Simulation summary

Ba₇Cl₂F₁₂ in P6̄ by r2SCAN → shear modulus G 25 GPa, elastic modulus (E) 65 GPa
Ba₃N₂₁Ti₁₄ in P3 by r2SCAN → shear modulus G 51 GPa, elastic modulus (E) 138 GPa
Ce₂La₂N₅Ti in Immm by PBEsol → shear modulus G 77 GPa, elastic modulus (E) 194 GPa
Nb₈O₁₄Sr in Pbam by r2SCAN → shear modulus G 108 GPa, elastic modulus (E) 272 GPa
Ni4Cu7Ga in P63 by r2SCAN → shear modulus G 68 GPa, elastic modulus (E) 181 GPa
AlCd₂O₆Sb in P2₁/c by r2SCAN → shear modulus G 99 GPa, elastic modulus (E) 255 GPa
B₂₄Co₃₅GaScY₁₁ in Cm by r2SCAN → shear modulus G 137 GPa, elastic modulus (E) 337 GPa
Ga4AsPS3 in Pca21 by r2SCAN+rVV10 → shear modulus G 32 GPa, elastic modulus (E) 79 GPa
Ag₂RbSe₂ in P4/mmm by PBEsol → shear modulus G 12 GPa, elastic modulus (E) 32 GPa
FeNbSn in F4̄3m by r2SCAN → shear modulus G 74 GPa, elastic modulus (E) 186 GPa
CsGaSe2 in C2/c by r2SCAN → shear modulus G 7 GPa, elastic modulus (E) 18 GPa
La3GeN in Cmcm by r2SCAN+rVV10 → shear modulus G 28 GPa, elastic modulus (E) 74 GPa
Na3ScGe2Se6 in P312 by r2SCAN+rVV10 → shear modulus G 20 GPa, elastic modulus (E) 50 GPa
Ba₄CsO₁₈Ru₄Sr₂Ti in P3̄m1 by r2SCAN+rVV10 → shear modulus G 42 GPa, elastic modulus (E) 107 GPa
GaAlTeO6 in P42nm by r2SCAN → shear modulus G 130 GPa, elastic modulus (E) 325 GPa
Cu9Mg2GaSn4Te16 in P2 by r2SCAN+rVV10 → shear modulus G 20 GPa, elastic modulus (E) 54 GPa
KAu6Sb2 in P4/mmm by r2SCAN → shear modulus G 9 GPa, elastic modulus (E) 25 GPa
I₂Y in P3̄m1 by r2SCAN+rVV10 → shear modulus G 11 GPa, elastic modulus (E) 28 GPa
Ba₃O₄ in P4/nmm by r2SCAN → shear modulus G 36 GPa, elastic modulus (E) 93 GPa
Al₅₄Co₁₂La₅ in P6/mmm by r2SCAN → shear modulus G 67 GPa, elastic modulus (E) 163 GPa
Al₂BiO₆Y in Pmc2₁ by r2SCAN → shear modulus G 114 GPa, elastic modulus (E) 287 GPa
BiNaSTe in P4/nmm by r2SCAN+rVV10 → shear modulus G 16 GPa, elastic modulus (E) 41 GPa
O₄ScV₂ in P3₁ by r2SCAN → shear modulus G 87 GPa, elastic modulus (E) 221 GPa
BCd₂O₅Tl in C2/m by r2SCAN → shear modulus G 37 GPa, elastic modulus (E) 102 GPa